DFT results

When a Ga atom (neighbours O at 1.87, 1.90, 1.97, 2.02 and 2.07 Å; nearest metal Ga at 2.96 Å; 4.14 Å from the defect) at an O vacancy (charge +1; the missing O was bonded to 3 Ga; nearest metals Ga at 1.7 Å, Ga at 2.0 Å, Ga at 2.3 Å, Ga at 3.1 Å and Ga at 3.2 Å) in amorphous-phase Ga₂O₃ is calculated with HSE06 on r2SCAN geometries (remark: not checked against measurements; a learned potential made the glass; this method's Ga and In couplings were 30 to 70% too small in two measured radicals; the isotropic part lacks core polarization; this form is never the stable one in HSE06), the isotropic average Tr(A)/3 of the ⁶⁹Ga hyperfine tensor is 61.4 MHz, the smallest-magnitude principal component of the ⁶⁹Ga HFC tensor is 59.6 MHz, the principal ⁶⁹Ga hyperfine coupling constant of intermediate magnitude is 59.7 MHz and the ⁶⁹Ga hyperfine coupling Azz (largest-magnitude principal value) is 65.1 MHz.
When a Ga atom (neighbours O at 1.84, 1.85, 1.85 and 1.88 Å; nearest metal Zn at 2.92 Å; 2.62 Å from the defect) at interstitial H (charge 0; as H on metal; nearest metals Zn at 1.7 Å, Ga at 2.1 Å, Ga at 2.6 Å, In at 2.9 Å and In at 3.3 Å) in non-crystalline InGaZnO₄ formed by cooling at 3 kelvin per picosecond is calculated with HSE06 on r2SCAN geometries (remark: a learned potential made the glass; the structure isn't a minimum in HSE06; this method's Ga and In couplings were 30 to 70% too small in two measured radicals; the isotropic part lacks core polarization; this form is never the stable one in HSE06), the isotropic average Tr(A)/3 of the ⁶⁹Ga hyperfine tensor is -30.2 MHz, the smallest-magnitude principal component of the ⁶⁹Ga HFC tensor is -29.3 MHz, the principal ⁶⁹Ga hyperfine coupling constant of intermediate magnitude is -30.5 MHz and the ⁶⁹Ga hyperfine coupling Azz (largest-magnitude principal value) is -30.9 MHz.